Simulation summary

Q: What does DFT (LDA) give for Sc₃Ag₂Zn in P4/mmm (cell parameters taken from Sc₃Cu₂Zn)?
A: The electronic density of states near the Fermi level (within about 0.2 eV) is 0.809 states/eV per atom.

Q: What does DFT-HSE06 give for CsMgCuSe2 in Cmme?
A: The lattice constant a is 6.537 Å, the cell length b is 14.78 Å, the unit-cell edge length c is 6.125 Å, the ρ is 4.250 g/cc, the ⟨dNN⟩ is 2.632 Å and the average bond length from Cu to its 2 closest atoms is 2.285 Å.

Q: What does DFT-PBEsol give for Cs₂KRhCl₆ in Fm-3m (remark: without LO-TO splitting)?
A: The highest phonon wavenumber at q = 0 (without LO–TO splitting) is 328 1/cm.

Q: What does rev-vdW-DF2 give for SrRuIrAs₂ in I-4m2?
A: The formation energy from the elements is -0.63 eV/atom.

Task: estimate the DFT-r2SCAN result for CuPt₇Ge₂ in Cm (remark: doubtful).
Answer: electronic density of states near the Fermi level (within about 0.2 eV) 0.481 states/eV per atom

Q: What does DFT-HSE06 give for NbMoN in P4/nmm?
A: The volume per atom is 12.2 A^3/atom.

Q: What does DFT-PBEsol give for GaAl₂P₂As in P3m1 (+2.25% (0001) biaxial strain, out-of-plane dimension fixed)?
A: The elastic strain energy is 12.34 meV/atom and the mean biaxial stress (tension positive) is 4.072 GPa.

Q: What does DFT-r2SCAN give for IGZO (InGaZnO₄) in R3m (uniaxially strained by -1.5% along [1-100])?
A: The average transverse strain is 0.531 %.

Q: What does DFT-PBEsol give for W2MoC2Si in Cm?
A: The lowest Γ-point phonon frequency excluding acoustic modes (imaginary reported as negative) is 143.1 1/cm, the electron-phonon coupling strength λ is 0.263 and the 300 K electron mean free path is 8.407 nm.

Q: What does DFT-HSE06 give for Lu2S2Te in P-3m1 (on the lattice of La2S2Te)?
A: The computed smallest direct gap is 2.920 eV.

Task: estimate the DFT-PBEsol result for ordered Zr₀.₅Ti₀.₅NbN in Pm.
Answer: electronic density of states near the Fermi level (within about 0.2 eV) 0.427 states/eV per atom, isotropic shear modulus μ (Hill approximation) 119.5 GPa, Hill-averaged Young's modulus 304.5 GPa, direction-averaged ωp 2.836 eV, bulk resistivity × MFP, directional mean 20.90 10⁻¹⁶ Ω m² and νH 0.274

Task: estimate the SOGGA result for CrMn₂Ga in Fm-3m (-1.2% (001) biaxial strain) (remark: doubtful).
Answer: magnetization M 0.26 μ_B/atom

Q: What does DFT-HSE06 give for ordered AuAlSe₀.₅S₁.₅ in C2 (remark: without LO-TO splitting)?
A: The highest phonon wavenumber at q = 0 (without LO–TO splitting) is 436 1/cm.

Q: What does TM give for CsCoS₂ in Immm (uniaxially strained by -3.6% along [001]) (remark: doubtful: the cells may be in different spin or electronic states, so their differences needn't come from the stated change)?
A: The magnetization M is 0.20 μ_B/atom.

Task: estimate the DFT-PBEsol result for VRuAu₂ in P4/mmm.
Answer: volume per atom 15.0 A^3/atom

Task: estimate the DFT-PBEsol result for Cs₂Cd₂SPo₂ in C2/m.
Answer: volume per atom 38.0 A^3/atom